Simulation summary

| Formula | Space group | Theory | Result |
|---|---|---|---|
| ilmenite-type ZnTiO3 | R-3 | DFT-PBEsol | elastic constant C<sub>33</sub> 261.8 GPa; elastic constant C<sub>44</sub> 39.64 GPa; Poisson's ratio (Voigt–Reuss–Hill average) 0.358; v<sub>L</sub> (polycrystal) 7.198 km s⁻¹; polycrystalline shear wave velocity 3.382 km s⁻¹; Debye characteristic temperature from elastic data 521.6 K |
| SrCaPd<sub>2</sub>Al<sub>4</sub>Si<sub>2</sub> | C2, monoclinic | DFT-PBEsol | atomic volume 18.7 Å3/atom |